C in Fd-3m, H on C's site, charge +1, H relaxed off the site, no free-carrier scattering, 1e20 defects/cm³ by PBEsol (partly with r2SCAN force constants) + T-matrix and Boltzmann transport (remark: the same calculation in r2SCAN missed its lab check on dopants that give free carriers; from a small supercell, whose images affect the defect strongly) -> drop in κ_lat at room temperature 71 %, extra thermal resistivity at room temperature 1.0 m K/kW
zinc-blende AlAs in F-43m, Ga on Al's site, neutral, 1e20 defects/cm³ by r2SCAN + T-matrix and Boltzmann transport (remark: this method missed its lab check) -> drop in κ_lat at room temperature 42 %, extra thermal resistivity at room temperature 7.1 m K/kW
ZnInGaO₄ (indium gallium zinc oxide) in #160, Fe(Ga), 1 × 10²⁰ neutral defects per cm³, each with 5 unpaired electrons, ordered configuration, averaged over crystal directions by HSE06 (partly with r2SCAN force constants) + T-matrix and Boltzmann transport (remark: the same calculation in r2SCAN missed its lab check; leaves out scattering by the defect's spin or reorientation; the real, disordered material conducts heat much less well; probably a little high, from the phonon mesh) -> drop in κ_lat at room temperature 0.65 %, extra thermal resistivity at room temperature 0.26 m K/kW
wurtzite GaN in P63mc, Sn on Ga's site, charge +1, no free-carrier scattering, 1e20 defects/cm³, averaged over directions by HSE06 (partly with r2SCAN force constants) + T-matrix and Boltzmann transport (remark: the same calculation in r2SCAN missed its lab check on dopants that give free carriers; the defect's scattering is probably a little low) -> drop in κ_lat at room temperature 32 %, extra thermal resistivity at room temperature 2.0 m K/kW